r2SCAN meta-GGA gives the recoil ejection of SiBr from the surface of Br-modified Si(100) (6.8 Br atoms/nm² added to the clean p(2×2) buckled-dimer surface) (kick along the outward normal to the group SiBr as a whole, which has 3 Si-Si bonds to the surface and whose Si lies 2.10 Å below the highest atom, 1.18 nm² cell at 0 K) (remark: this method missed its lab check on differences between elements' cohesive energies) a ΔE for removal of neutral SiBr to infinity (all atoms frozen) of 6.22 eV.